With r²SCAN+rVV10, we obtain for non-polar orthorhombic (Pbcn) HfO2 with Si on 6.25% of the cation sites (clamped to the polar phase's (001) plane at -2% biaxial strain, in its own lowest orientation, one quasi-random Hf30Si2O64 cell) a mean atomic charge of Si from Bader analysis of 3.31 e, a mean atomic charge of Hf from Bader analysis of 2.74 e and a mean atomic charge of O from Bader analysis of -1.39 e.